* (CH₃)₂NNH₂(a) → N(CH₃)₂(a) + NH₂(a) on Ru(0001) precovered with 4.9 × 10¹⁴ C₂H₅/cm², 1.02 nm² surface supercell: harmonic transition-state theory on rev-vdW-DF2 (remark: this method missed its lab check on clean surfaces' barriers; the layer has a lower arrangement that the search missed; the barrier may be too high, as the path starts above the reactants' lowest state; the search may have missed a lower arrangement of the layer; any barrier to entering the layer is left out; may be too fast, as any rise to the separated fragments isn't counted) log10 of the reactive uptake coefficient at 300 °C, excluding site blocking by the layer -3.9
* reaction Mo(CH2CHCH2)Cp(CO)2* → Mo(cyclo[CCHCHCHCH])(CH2CHCH2)(CO)2* + H* on Mo(321) precovered with 6.6 CO per nm², 1.67 nm² surface supercell: harmonic transition-state theory on optB88-vdW//rev-vdW-DF2 (remark: the same calculation in rev-vdW-DF2 missed its lab check on clean surfaces' barriers; the barrier may be far too high, as the path may not begin at the reactant's lowest pose; the barrier may be too low, as DFT didn't follow the whole path; any barrier to entering the layer is left out; may be too fast, as any rise to the separated fragments isn't counted) log10 of the reactive uptake coefficient at 300 °C, excluding site blocking by the layer 0.0
* the reaction Rh(hfac)(CO)2* → Rh(hfac)(CO)* + CO* on Rh(111) precovered with 23.5 B per nm², 1.57 nm² cell, hfac: hexafluoroacetylacetonate: harmonic transition-state theory on optB88-vdW//rev-vdW-DF2 (remark: the same calculation in rev-vdW-DF2 missed its lab check on clean surfaces' barriers; the layer has a lower arrangement that the search missed; the barrier may be too high, as the path starts above the reactants' lowest state; the surface itself rearranges; the search may have missed a lower arrangement of the layer; may be too fast, as any rise to the separated fragments isn't counted) reactive sticking coefficient at 300 °C (log10) 0.0